Computed values

Formula  Symmetry  System  Functional  Remark  Result
one Zn adatom on freestanding monolayer h-BN with a ring vacancy of six atoms whose 6 edge atoms each bear one H  -  at the first-order saddle point of the penetration path  r²SCAN+rVV10  -  distance from the sheet's mid-plane 0.26 Å; Bader charge of Zn 0.13 e; Hirshfeld spin moment of Zn 0.00 μ_B; total spin moment M$_{tot}$ 0 μ_B; shortest Zn–H distance d$_{min}$ 2.09 Å; distortion energy of the sheet 0.67 eV
the gas-phase oxidative addition WCp2 + HCl → WHCp2Cl  -  -  transition-state theory with Eckart tunneling on r²SCAN-D4//ωB97X-D3(BJ)  the same calculation in ωB97M-V missed its lab check on rates; needs a change of spin, so may be far slower; overstated, as the saddle lies below the reactants; may be far slower at low pressure; strong spin-orbit coupling is left out  log10 of the high-pressure-limit rate constant (cm³ molecule⁻¹ s⁻¹) for the triplet pathway at 100 °C -9.5; log10 of the high-pressure-limit rate constant (cm³ molecule⁻¹ s⁻¹) for the triplet pathway at 200 °C -9.8; log10 of the high-pressure-limit rate constant (cm³ molecule⁻¹ s⁻¹) for the triplet pathway at 300 °C -10.2; log10 of the high-pressure-limit rate constant (cm³ molecule⁻¹ s⁻¹) for the triplet pathway at 400 °C -10.6
surface reaction MoOF$_4$* + Al* ⟶ MoOF$_3$* + AlF* on the Mo(110) slab  -  -  r²SCAN+rVV10//rev-vdW-DF2  the same calculation in rev-vdW-DF2 missed its lab check  reaction barrier referenced to the separately adsorbed reactants 0.26 eV
otherwise clean Ge (001)-2×1 surface with −3.0% in-plane lattice strain  -  reaction H* + H* → H2(g) (recombinative desorption) at neighbouring atoms of two dimers in one row (Ge-H and Ge-H), 2.41 nm² supercell  rev-vdW-DF2//r²SCAN+rVV10  not checked against measurements; a state with two lone dangling bonds may have a lower, spin-polarized form  E$_{rxn}$ to fully separated products 0.27 eV; ΔE$_{rxn}$ (adsorbed products, before desorption) 0.43 eV
breaking of the Ga-N bond in [Ga(OH)$_3$-NH$_2$]⁻ (a model cluster for GaN under alkaline conditions) by HF in aqueous solution  -  with 3 extra explicit water molecules and 1 M etchant, route where the new group first attaches to the metal  ωB97M-V/C-PCM//B3LYP-D4  this method missed its lab check; the metal has fewer neighbors than in many solids, so may react far more easily than its film; the metal may hold too few waters; ωB97M-V's barriers on metals are below measured ones  Gibbs energy of activation at 25 °C taken as the largest increase from the reactants or any preceding minimum 11.4 kJ mol⁻¹; log10 of the per-bond transition state theory rate in s⁻¹ at 25 °C in 1 M etchant 10.8
an isolated pair of neutral Se and Br atoms  -  lowest electronic state found, classical scattering by the repulsive part of the potential, by centre-of-mass energy  scalar-relativistic ωB97M-V  not checked against measurements  σ$_{MT}$(E = 100 eV) 4.37 Å²; σ$_{MT}$(E = 300 eV) 2.65 Å²; σ$_{MT}$(E = 1000 eV) 1.43 Å²; σ$_{MT}$(E = 3000 eV) 0.750 Å²
mono-F-terminated Si(111), one F per top-layer Si  -  etch step (*Si)SiF3 + F(g) → *Si• + SiF4(g) (F• breaking the last Si-Si back bond; once the site has reacted with 2 F2), 1.15 nm² supercell  r²SCAN+rVV10  this method missed its lab check on barriers; an adsorbed atom starts beneath the surface; its electronic state is in doubt; no saddle was found; semilocal DFT tends to lower or remove radicals' barriers  E$_a$,overall (largest rise from any state to a later one, incl. desorption) 0.42 eV
ZnInGaO$_4$  R3m  point defect $\mathrm{B_{Ga}}$  DD-RSH-CAM  -  spectral width of the emission at room temperature (e⁻ capture, initial q = +1) 0.67 eV
surface reaction CH$_3$CNHCH$_3$_ads → CH$_3$CNHCH$_2$_ads + H_ads on single-crystal Ru(10$\bar{1}$5)  -  -  harmonic transition-state theory on RPBE//rev-vdW-DF2  -  200 °C forward rate constant, log10(k/s⁻¹) 4.1; 300 °C forward rate constant, log10(k/s⁻¹) 5.5; 400 °C forward rate constant, log10(k/s⁻¹) 6.5; lg(k$_{rev}$/s⁻¹) at 300 °C, site-normalised, unit coverages 4.9
SiO$_2$  P3$_1$21  α-quartz phase, under hydrostatic tensile stress  r2SCAN  -  volumetric strain at 0.8% mean normal strain 2.4 %; volumetric strain at 2% mean normal strain 6.1 %; volumetric strain at 3% mean normal strain 9.3 %; volumetric strain at 3.5% mean normal strain 10.9 %; volumetric strain at 3.8% mean normal strain 11.7 %
monoclinic HfO$_2$  -  point defect $\mathrm{As_{Hf}}$, total magnetization (μB): 0 for q = -3, 1 for q = -4  HSE06  one charge is never the lowest (negative U); the same atoms are lower as another defect; a lower electronic state was found; it has rearranged away from the named sites; one vibration describes it poorly; such values missed their lab check  electron–phonon coupling strength (Huang–Rhys factor) in charge state -3, from the geometry of charge state -4 100; effective mode energy in charge state -3, one-dimensional -3/-4 configuration coordinate 27 meV; effective mode energy in charge state -4, one-dimensional -3/-4 configuration coordinate 27 meV
m-ZrO$_2$($\bar{1}$11) hydroxylated with 4.5 bridging OH nm⁻²  -  full inhibitor layer of aniline (bound by aniline + OH* → C6H6N* + H2O), surface cell area 1.33 nm², 2.3 molecules nm⁻²  r²SCAN+rVV10  this method missed its lab check on layers' densities and losses  average ΔE of reaction per molecule 0.01 eV; reaction energy for re-adsorption of the most weakly bound molecule -0.02 eV
amorphous InGaZnO_x (In/Ga/Zn molar ratio 5/1/3)  -  Zn atom (bonded to 4 O at 1.89 to 2.06 Å), quenched sample no. 3, free of defects  r2SCAN  such values missed their lab check; a learned potential made the glass  C_Q(⁶⁷Zn) 23.5 MHz; asymmetry parameter η of the electric field gradient tensor 0.48
clean (001) surface of monoclinic WO$_3$  -  ordered monolayer of the alcohol C10H5F17O (R-OH → RO* + H*, R = 1H,1H,2H,2H-perfluorodecyl, H* on a surface anion)  r²SCAN+rVV10 on rev-vdW-DF2 geometries  not checked against measurements; a small difference, which magnifies errors; at one density or more, protons moved, so the layer isn't quite the equation's product  differential reaction energy per molecule from 1.84 to 3.69 molecules/nm² (negative = favorable) -2.1 eV
bare tungsten(110)  -  reaction HfCp2Cl2 → Hf(C5H5)2Cl* + Cl* (HfCp2Cl2 = dichlorobis(cyclopentadienyl)hafnium) at a full inhibitor layer of acetylacetone (enol) (bound by Hacac → C5H7O2* + ½ H2; 2.7 per nm²), 10 Pa gas pressure, 1.48 nm² cell  transition-state theory on rev-vdW-DF2//r²SCAN+rVV10  not checked against measurements; a product has no bond to the surface, and might desorb; other bonds change too; the inhibitors move aside, over an unknown barrier; with estimated vibrations  log10(k$_{rev}$/s⁻¹) at 250 °C 12.4
Cu_2 supported on β-Si$_3$N$_4$ (10$\bar{1}$0) with 4.5 NH$_2$ per nm² and 4.5 NH per nm²  -  no reaction with the surface  HSE06+D3(BJ)//r²SCAN+rVV10  the same calculation in r2SCAN+rVV10 missed its lab check; may include a change of the surface itself; an atom lies within the surface  energy of the heaped or upright form less the flat-lying form 0.08 eV